Simulation summary

With r2SCAN with HSE06 band edges, we obtain for K2LiAlH6 (R-3m) a Fermi-level limit for hole doping measured upward from the top of the valence band of 1.54 eV.
With r2SCAN with HSE06 band edges, we obtain for pirquitasite (AZTS) (I-4) a Fermi-level limit for hole doping measured upward from the top of the valence band of 0.12 eV and an n-type doping limit below the CBM of 0.11 eV.